Computed values

r2SCAN run on Zr₃Al₄C₆ (#166) finished: electrical resistivity at 300 K = 36.0 μΩ·cm
r2SCAN run on La3Ir2B2N3 (I4/mmm) finished: electrical resistivity at 300 K = 39.0 μΩ·cm
r2SCAN run on Y₃Pd₂AgIn₃ (#189) finished: electrical resistivity at 300 K = 36.0 μΩ·cm
r2SCAN run on TmCuAs₂ (#129) finished: electrical resistivity at 300 K = 25.0 μΩ·cm
r2SCAN run on Ca3Al2Si2 (Immm) finished: electrical resistivity at 300 K = 42.0 μΩ·cm
r2SCAN run on Ti₂CN (#123) finished: electrical resistivity at 300 K = 15.0 μΩ·cm
r2SCAN run on BaPdSi₃ (#107) finished: electrical resistivity at 300 K = 26.0 μΩ·cm
r2SCAN run on AlB2-type HfB₂ (#191) finished: electrical resistivity at 300 K = 5.1 μΩ·cm [measured: resistivity = 8.8 μΩ cm (293 K)]